DFT results

compound & system & functional & remark & result \\
\hline
vacuum-separated HfO₂ (011) slab containing 4 cation layers and constructed from the monoclinic structure (space group P21/c) & bare surfaces & PBEsol on r²SCAN+rVV10 geometries & not checked against measurements & E_surf (mean of both faces) 1.56 J/m^2; energy measured from that of the bulk P21/c monoclinic structure 909.9 meV per cation; abs. face-to-face vacuum-level offset 0.00 eV \\
vacuum-separated ZrO₂ (111) slab containing 3 cation layers and constructed from the monoclinic structure (space group P21/c) & bare surfaces & PBEsol on r²SCAN+rVV10 geometries & not checked against measurements & E_surf (mean of both faces) 1.27 J/m^2; energy measured from that of the bulk P21/c monoclinic structure 650.8 meV per cation; abs. face-to-face vacuum-level offset 0.00 eV \\
vacuum-separated Hf₀.₅Zr₀.₅O₂ (001) slab containing 6 cation layers and constructed from the monoclinic structure (space group P21/c) & ordering: alternating Hf/Zr planes, added O (as peroxide): 1 per face per cell, cell area: 27 Å² & r²SCAN on r²SCAN+rVV10 geometries & not checked against measurements & E_surf (mean of both faces, relative to the crystal and free O2 at 0 K) 1.73 J/m^2; formation energy relative to monoclinic P21/c bulk and gas-phase O₂ at 0 K 478.7 meV per cation; polymorph energy of the bulk from which the slab was cut, measured from the monoclinic (P21/c) bulk 0.3 meV per cation; adsorption energy per O atom as peroxide, relative to the bare film and O₂ (negative if favorable) 0.098 eV; abs. face-to-face vacuum-level offset 0.33 eV \\